## orthorhombic AgBiCl₂S (space group Cmcm, #63)
r2SCAN+rVV10 results
magnetic moment per atom: 0.00 μ_B/atom

## rhombohedral Li₇MgN₃ (space group R3̄m, #166)
DD-r2SCANH results
smallest vertical gap relative to the band gap Eg, both from DD-r2SCANH: 1.00 eV

## tetragonal B₂Nb₄SiTa (space group I4/mcm, #140)
r2SCAN meta-GGA results
magnetic moment per atom: 0.00 μ_B/atom

## rhombohedral Ba₂FeO₆Ti (space group R3̄m, #166)
r2SCAN+U results
magnetic moment per atom: 0.00 μ_B/atom

## tetragonal Ba₃O₂Si (space group P4̄2m, #111)
r2SCAN meta-GGA results
heat of formation: -2.03 eV/atom

## tetragonal Ar₂F₆PTl (space group P4/mbm, #127)
r2SCAN meta-GGA results
average volume per atom: 21.1 A^3/atom

## trigonal F₆MgPb₂ (space group P3̄m1, #164)
r2SCAN+rVV10 results
heat of formation: -2.98 eV/atom

## tetragonal sodium tetrathiotantalate (space group P4̄2₁c, #114)
r2SCANh results
heat of formation: -1.35 eV/atom